First-principles data

| Formula | Symmetry | Functional | Result |
|---|---|---|---|
| magnesium hafnate | R-3 | r²SCAN | G 82 GPa; tensile modulus 211 GPa |
| RhPdB | P21/m | r²SCAN+rVV10 | total magnetic moment per atom 0.0 Bohr magnetons per atom |
| zinc hafnium oxide ZnHfO3 | R-3c | HSE06 | total magnetic moment per atom 0.0 Bohr magnetons per atom |
| Sr3Ga2As4 | C2/c | r²SCAN | B0 48 GPa |